PBEsol on HSE06 geometries gives the C_N–C_N pair in zincblende BN (charge +1, spin 1/2, about C2v symmetry, nucleus: N with 4 B at 1.54 to 1.57 Å, 2.43 Å from the atom with the most spin, mean of 2 alike) an isotropic hyperfine parameter A_iso of ¹⁴N of 5.99 MHz, an axial part b of the ¹⁴N hyperfine interaction (A∥ = a_iso + 2b) of 3.39 MHz, a ¹⁴N nuclear quadrupole coupling constant of 0.12 MHz and a local spin population from Voronoi analysis of 0.056 electrons. r2SCAN gives H diffusion along the Σ3 (110) twist grain boundary in bcc Mo (remark: this method missed its lab check) a ΔE_sub of H relative to the most stable H state there of 2.25 eV and an energy difference between interstitial H and the most stable state of H there of 0.00 eV. r2SCAN predicts that an O atom (bonded to 3 In and 1 Zn; 2.95 Å from the defect) at an O vacancy (charge +2; the missing O was bonded to 2 In and 1 Ga; nearest metals Ga at 1.7 Å, In at 2.1 Å, In at 2.3 Å, In at 3.2 Å and Ga at 3.3 Å) in a-In–Ga–Zn–O with cation ratio In:Ga:Zn = 3:1:1 (remark: not checked against measurements; a learned potential made the glass; without the cell's charged background, about 0.2 eV higher per unit of positive charge; with the core hole its sign may differ) has an O 1s binding energy shift without final-state effects, relative to the O average in the defect-free film of 0.51 eV and an initial-state O 1s core-level shift (CLS) from the same atom's binding energy in the pristine structure of 0.12 eV. HSE06 on r2SCAN geometries gives an O atom (bonded to 3 Ga; 2.71 Å from the defect) at an O vacancy with one H 2.1 Å away (charge -1; as H on metal; the missing O was bonded to 3 Ga; the metals nearest to the vacant site are Ga at 1.5 Å, Ga at 1.6 Å, Ga at 2.1 Å, Ga at 3.2 Å and Zn at 3.3 Å) in amorphous Ga-Zn-O with Ga:Zn = 5:1 (remark: such values missed their lab check; a learned potential made the glass; metals trap two of the electrons) a NQCC C_Q for ¹⁷O of 5.41 MHz. B3LYP-D4/C-PCM predicts that the first transition state in the aqueous cleavage of the Si-Si bond of SiH-Si at a corner of a ten-atom cage cut from silicon and capped with H, as on a (111) face (a cluster model of silicon) by water (helped by H3PO4) (3 further explicit waters, etchant at 1 mol/L, associative path; at this point: Si-O forms and H transfer) has a silicon–silicon separation along the bond to the leaving group of 2.339 Å, an abs(ν_imag) of 52 cm⁻¹, an interatomic distance r(Si-O) for the developing bond of 1.765 Å and a ∠(forming bond, bond to LG) of 102 deg. RPBE//rev-vdW-DF2 predicts that BH2 on Rh(211) with 5.6 preadsorbed Cl atoms per nm² (1.07 nm² cell) (remark: the same calculation in rev-vdW-DF2 missed its lab check on clean surfaces) has an E_f (vs. BH3(g), H2(g)) of -1.18 eV and a ΔE_ads relative to the clean surface (positive = weaker adsorption) of 0.88 eV. r2SCAN gives the point defect Re_Zr in ordered Hf0.5Zr0.5O2 in P2_1 (an ordered alloy) a Bader charge on Re for defect charge state q = -3 of 1.00 e and a Bader charge on Re for defect charge state q = -5 of 0.45 e. HSE06 on r2SCAN geometries gives an O atom (bonded to 2 In and 2 Ga at 1.89 to 2.37 Å) in amorphous In-Ga-O with In:Ga = 2:1 (defect-free, quenched sample 8) (remark: such values missed their lab check; a learned potential made the glass; the sign means little, as η is near 1) a NQCC C_Q for ¹⁷O of -2.64 MHz. r2SCAN predicts that an O atom (bonded to 2 In and 2 Zn; to 1 In and 2 Zn without the defect; 3.88 Å from the defect) at an O vacancy holding one H (charge +1; as H on metal; the missing O was bonded to 1 In and 3 Zn; nearest metals In at 1.8 Å, Zn at 2.1 Å, Zn at 2.2 Å, Zn at 2.2 Å and In at 3.3 Å) in amorphous In-Zn oxide (In:Zn = 1:3) (remark: not checked against measurements; a learned potential made the glass; without the cell's charged background, about 0.2 eV higher per unit of positive charge; with the core hole its sign may differ) has an O 1s binding energy shift without final-state effects, relative to the O average in the defect-free film of -0.35 eV and an initial-state O 1s core-level shift (CLS) from the same atom's binding energy in the pristine structure of -0.02 eV. rev-vdW-DF2 with HSE06 band edges gives the point defect Co_Mo in 2H-MoSe2 (with the pure elements as reservoirs) (remark: not checked against measurements) a defect formation energy at mid-gap of 3.19 eV and a favoured charge state with the Fermi energy at the middle of the band gap of 0.00 e. r2SCAN predicts that Pt at the (10-11)[1-210] symmetric tilt grain boundary of hcp Ru (one solute atom per 0.66 nm²) (remark: only its sign was checked against measurements) has a Δ(2γ_int) per solute atom in the Rice-Wang model, solute at its most stable site on either fracture surface (negative = embrittling) of -0.78 eV and a ΔW_sep per unit area with the solute on its preferred fracture surface, at the most stable site of -0.19 J/m². HSE06 gives the point defect Pt_Zr in m-ZrO2 (charge -1, spin 1/2, about C1 symmetry, nucleus: O with 1 Pt at 2.15 Å and 3 Zr at 2.16 to 2.39 Å, 2.15 Å from the atom with the most spin) (remark: this charge is never the stable one) an integrated p spin density inside the atomic PAW sphere of 0.007 electrons. transition-state theory on HSE06-D3(BJ)//r2SCAN+rVV10 predicts that the reaction O-Si(OEt)3* + O3 → O-Si(OEt)2(OCHMe-OOOH)* (oxidant's insertion; following O-H* + Si(OEt)4 → O-Si(OEt)3* + EtOH; the grafted Si is bonded to one O of the surface) on low-cristobalite SiO2(101) with 4.9 single silanol groups per square nanometre (1.63 nm² cell) (remark: not checked against measurements; one determinant describes ozone poorly) has a common logarithm of the barrier-crossing frequency per free site, in s⁻¹, from the gas at 1 Torr and 100 °C of -2.1, a common logarithm of the barrier-crossing frequency per free site, in s⁻¹, from the gas at 1 Torr and 200 °C of -1.1, a common logarithm of the barrier-crossing frequency per free site, in s⁻¹, from the gas at 1 Torr and 300 °C of -0.5, a common logarithm of the barrier-crossing frequency per free site, in s⁻¹, from the gas at 1 Torr and 400 °C of 0.0, a lg(k/s⁻¹), adsorbed state → TS, at 100 °C of 4.9 and a lg(k/s⁻¹), adsorbed state → TS, at 200 °C of 6.3. r2SCAN gives La substituting for W in amorphous Ta40W35Si25 (mean over sites) (remark: a learned potential made the glass) a Bader effective charge of La, positive for electron loss of 0.65 e, a Bader volume of La of 18.8 Å^3, a magnetic moment on La of 0 Bohr magnetons and a dNN of La of 2.63 Å. HSE06 on r2SCAN geometries predicts that a Zn atom (bonded to 5 O; 3.90 Å from the defect) at an O vacancy holding one H (charge +1; as H on metal; the missing O was bonded to 1 Ga and 3 Zn; nearest metals Ga at 1.7 Å, Zn at 2.2 Å, Zn at 2.3 Å, Zn at 2.6 Å and Zn at 3.4 Å) in amorphous Ga-Zn oxide (Ga:Zn = 1:2) (remark: such values missed their lab check; a learned potential made the glass) has a ⁶⁷Zn quadrupole coupling constant (C_Q) of -24.2 MHz. r2SCAN gives the N_O–W_In pair in cubic In2O3 (charge +2, C1 symmetry, local vibrational mode: the highest of 6, mainly a stretch of W-N) a fraction of the mode's kinetic energy localized on the defect's N atom of 0.85, a kinetic energy fraction of the mode localized on a W neighbor at 1.80 Å from the defect N of 0.03, a squared amplitude of the normalised mass-weighted eigenvector on one O atom at a distance of 2.65 Å from the defect N of 0.03, a squared amplitude of the normalised mass-weighted eigenvector on one O atom at a distance of 2.87 Å from the defect N of 0.03, a squared amplitude of the normalized mass-weighted eigenvector on an O atom close to the defect of 0.02 and a displacement angle θ relative to ⟨111⟩ (defect N) of 13 deg. RPBE//r2SCAN+rVV10 gives the ligand transfer F* + BCl3 → Cl* + BFCl2, which hands Cl to a top Ga atom (originally bonded to 5 F) on GaF3(01-12) (5-fold-coordinated site) (2.01 nm² cell) (remark: not checked against measurements) an energy of the most stable bound configuration located relative to reactants at infinite separation of -0.69 eV. r2SCAN+rVV10 predicts that an O atom (in CO; bonded to C) of reacted Mo(CO)6 (split into C5MoO5 (on Ni) and CO (on Ni)) on bare Ni(111) (coverage 1.20 per nm²) (remark: other products may be lower) has an internuclear distance of the oxygen-carbon bond of 1.18 Å and a vertical position with respect to the top non-H surface atom prior to adsorption of 2.5 Å. r2SCAN gives the point defect Cr_i in cubic ordered In0.25Al0.75P in P-43m (an ordered alloy) (remark: a lower state may be missing) a number of unpaired electrons in the +2 charge state of 4, a number of unpaired electrons in the +1 charge state of 5, a number of unpaired electrons in the 0 charge state of 4, a local magnetic moment on the Cr atom in charge state +2, within its PAW sphere of 3.03 Bohr magnetons, a local magnetic moment on the Cr atom in charge state +1, within its PAW sphere of 3.47 Bohr magnetons and a local magnetic moment on the Cr atom in charge state 0, within its PAW sphere of 3.29 Bohr magnetons. LAK on r2SCAN geometries predicts that an O atom (bonded to 1 In and 3 Zn; 3.11 Å from the defect) at interstitial H (charge -1; as H on metal; nearest metals Zn at 1.6 Å, Ga at 2.2 Å, Ga at 2.6 Å, Ga at 3.0 Å and Zn at 3.1 Å) in a-In–Ga–Zn–O with cation ratio In:Ga:Zn = 1:1:4 (remark: such values missed their lab check; a learned potential made the glass; usually not the lowest form at this charge; includes a lasting rearrangement of the glass) has a NQCC C_Q for ¹⁷O of -3.45 MHz. r2SCAN on HSE06 geometries predicts that the Cu_Zn–Na_Zn pair in wurtzite ZnO (charge 0, spin 1, about Cs symmetry, nucleus: O with 1 Cu at 1.93 Å and 3 Zn at 1.99 to 2.02 Å, 1.93 Å from the atom with the most spin) (remark: in a test radical the isotropic part was over 25% off the all-electron value) has an a_iso(¹⁷O) of -8.94 MHz and a ¹⁷O anisotropic hfi parameter (A∥ − a)/2 of 4.50 MHz. rev-vdW-DF2 gives the reaction NbCl5* → NbCl4* + Cl* on Si-terminated NbSi2(10-12) precovered with 6.5 CH3 per nm² (1.53 nm² cell) (remark: this method missed its lab check on clean surfaces' barriers; the surface itself rearranges; the layer rearranges into a higher form than its reference, and a lower one may exist; may include a further rebuilding of the surface; getting through the layer probably has a higher barrier; it binds differently on the clean surface) a transition-state energy relative to that on the clean surface, both referenced to the gas phase of 2.29 eV. ωB97M-V//ωB97X-D3(BJ) predicts that the gas-phase ligand exchange Sb(N(CH3)2)3 + Si2H6 → SbH(N(CH3)2)2 + CH3N(CH3)SiH2SiH3 has an Eckart tunneling coefficient of the highest-lying transition state at 100 °C of 1, an Eckart tunneling coefficient of the highest-lying transition state at 200 °C of 1, an Eckart tunneling coefficient of the highest-lying transition state at 300 °C of 1 and an Eckart tunneling coefficient of the highest-lying transition state at 400 °C of 1. ωB97M-V/SMD//B3LYP-D4 with no outer waters gives [Zn(C6H18N4)(H2O)2]²⁺ dissolved in water (distorted octahedral, singlet, ligand bound by 4 amine N; ligand, in any protonation state: triethylenetetramine) an E(HOMO) of -9.505 eV, a lowest unoccupied molecular orbital (LUMO) energy (state may be diffuse) of 0.502 eV, a continuum solvation energy of -767.7 kJ mol⁻¹ and a dipole moment relative to the centre of mass of 5.07 D. r2SCAN molecular dynamics predicts that the recoil ejection of HfF from the surface of a-HfO2 with each replaced O exchanged for 2 F, 10.0 per nm², starting from the bare surface (kick along the outward normal to the group HfF as a whole with ligands that it shared with its neighbours, which has 3 Hf-O, 2 Hf-F and 1 F-Hf bonds to the surface and whose Hf lies 3.39 Å below the highest atom, 1.19 nm² cell at 0 K, one trajectory after a recoil of 18.36 eV, the departing fragment being the kicked atoms with any ligands that hung on them, less any that have broken away) (remark: may be off, as the trajectory didn't conserve energy well; a learned potential made the glass) has a sphere-projected magnetic moment of the leaving fragment at 330.32 fs of 0.01 Bohr magnetons and a sphere-projected magnetic moment of the leaving fragment at 363.22 fs of 0.00 Bohr magnetons. r2SCAN on HSE06 geometries predicts that the Hf_Al–V_Al pair in wurtzite AlN in P6_3mc (charge +1, spin 3/2, about Cs symmetry, nucleus: N with 2 Al at 1.84 Å and 1 Hf at 1.96 Å, 3.27 Å from the atom with the most spin) (remark: the ground state is unsure) has a ¹⁴N nuclear quadrupole coupling constant of -1.66 MHz and a local spin population from Voronoi analysis of 0.191 electrons. DD-PBE0 on HSE06 geometries predicts that the F_O–F_O pair in theta-Al2O3 (charge +1, spin 1/2, on the O site with 3 Al at a mean 1.83 Å and the O site with 3 Al at a mean 1.79 Å, about C1 symmetry, nucleus: Al with 2 O at 1.76 to 1.77 Å and 2 F at 1.85 to 1.90 Å, with the most spin) (remark: this charge is never the stable one) has a ²⁷Al quadrupolar coupling constant of 18.4 MHz and a local spin population from Voronoi analysis of 0.331 electrons. HSE06 on r2SCAN+rVV10 geometries predicts that Sc-doped polar orthorhombic HfO2 (Pca2₁) with Sc on 6.25% of cation sites and charge-compensating vacancies on 1.56% of O sites ((001) film at +2% biaxial strain, one quasi-random Hf30Sc2O63 cell, lowest unconstrained path found for polarization reversal in 32 formula units) (remark: not checked against measurements; the path passes a structure below both polar states) has an energy barrier for polarization reversal of 9.0 meV per formula unit. r2SCAN+rVV10 gives a surface O atom (bonded to 3 La, and to Al of the adsorbate; 0.4 Å below the adsorbate-free surface's top heavy atom) beside the adsorbed product of the step O-H* + O-AlMe2* → (O)2AlMe* + CH4 (earlier: AlMe3 monomer binds at O-H and loses Me as CH4) on hydroxylated hexagonal La2O3(0001) (10.0 OH/nm²) (coverage 0.83 per nm²) (remark: one of several forms of this termination; the surface is metastable, as it has a lower form; the product may have lower forms) a smallest bond length d(O–La) of 2.45 Å, a maximum O–La bond length of 2.70 Å and a surface–adsorbate O–Al bond length of 1.79 Å. TASK predicts that C substituting for O near the a-SiO2/a-InGaZnO4 interface (5.4 Å into the amorphous InGaZnO4 from interface 1) (remark: one site in one model; includes a wider rearrangement of the stack; a lower state of another sort isn't counted; an unsure charge correction; its depth differs with its charge; the same calculation in HSE06 missed its lab check) has a defect level (+6/+4) above EV of a-InGaZnO4 of 1.32 eV. LAK on r2SCAN geometries gives a Zn atom (bonded to 4 O; 3.46 Å from the defect) at interstitial H (charge -1; as H on metal; nearest metals Ga at 1.8 Å, In at 1.9 Å, Ga at 2.6 Å, In at 2.8 Å and Zn at 3.5 Å) in amorphous InGaZnO4 (cooled at 3 K/ps) (remark: such values missed their lab check; a learned potential made the glass; usually not the lowest form at this charge; includes a lasting rearrangement of the glass) a ⁶⁷Zn quadrupole coupling constant (C_Q) of -17.5 MHz. LC-ωPBE-D3(BJ)/SMD//B3LYP-D4 gives the In–O cleavage reaction In(OH)2(H2O)–OSi(OH)3 + H2O2 in water (indium silicate cluster model, O–O bond unbroken) (3 further explicit waters, etchant at 1 mol/L, a path on which the metal first binds the new group) (remark: this method missed its lab check; the change with temperature is unreliable; a structure keeps a stray imaginary mode; the metal has fewer neighbors than in many solids, so may react far more easily than its film; the metal may hold too few waters; ωB97M-V's barriers on metals are below measured ones; forms with a further bridge, which can be much lower, were left out) a decadic logarithm of the Eyring–Polanyi rate per bond in s⁻¹ at 80 °C with etchant at 1 mol dm⁻³ of 6.3.